DFT results

With PBE+D3(BJ), we obtain for a free-standing 2D crystal of PbCdTe₂ [R3m] (2L) (remark: doubtful) an electron affinity χ of 4.22 eV.

With DFT (PBE), we obtain for the (0 0 1) ZrTiO₄ surface [I4₁/a] (thickness t = 10.4 Å) an electron affinity χ of 4.29 eV.

With DFT (PBEsol), we obtain for the (10-10) Fe2P-type BaCl₂ surface (thickness t = 6.9 Å) an electron affinity χ of 2.31 eV.

With WC, we obtain for the (11-20) surface of CdInAlO4 [R3m] (6.7 Å film) an electron affinity χ of 4.88 eV.

With RPBE, we obtain for the (1 1 0) zinc-blende InSb surface [F-43m] (thickness t = 9.1 Å) an electron affinity χ of 3.45 eV. Experimentally, it has an electron affinity of 4.59 eV (single crystal, (110) face, photoelectric threshold minus gap).

With DFT-LDA, we obtain for the (1 0 0) SnCd₂Te₃ surface [I4/mmm] (thickness t = 4.4 Å) an electron affinity χ of 4.31 eV.

With DFT (PBE), we obtain for the (0 1 0) GeSi₂C₂Sn surface [Cm] (thickness t = 3.4 Å) an electron affinity χ of 3.59 eV.

With DFT (PBE), we obtain for the (010) surface of Bi4AsTe4I [C2/m] (6.5 Å film) an electron affinity χ of 4.78 eV.

Calculations on the (11-20) Ga₂NP surface [R3m] (thickness t = 3.5 Å) with r2SCAN meta-GGA yield an electron affinity χ of 3.18 eV.

With HSE06@PBE, we obtain for a (0 1 0) slab of herzenbergite (SnS) (thickness t = 6.0 Å) an electron affinity χ of 4.20 eV. In experiments on SnS (Pnma), the electron affinity is 3.65 eV (single crystal, 300 K, XPS and IPES).

Calculations on the (10-10) surface of Ba3NBi [P63/mmc] (20.2 Å film) with DFT (PBE) yield an electron affinity χ of 2.58 eV.

With DFT (PBE), we obtain for the (11-20) surface of NaCrSe2 [R-3m] (7.3 Å film) an electron affinity χ of 3.99 eV.

Calculations on the (11-20) surface of ScInN2 [P3m1] (7.1 Å film) with TPSS yield an electron affinity χ of 3.09 eV.

Calculations on the (0001) corundum-type In₂O₃ surface (thickness t = 9.7 Å) with PBEsol+D3 yield an electron affinity χ of 5.46 eV. Experimentally, In2O3 (Ia-3) has an electron affinity of 4.5 eV.

With DFT (PBEsol), we obtain for the (11-20) CuInO₂ surface [P3m1] (thickness t = 6.9 Å) an electron affinity χ of 4.66 eV.

Calculations on the (11-20) surface of Al2NP [R3m] (5.2 Å film) with DFT (PBE) yield an electron affinity χ of 4.36 eV.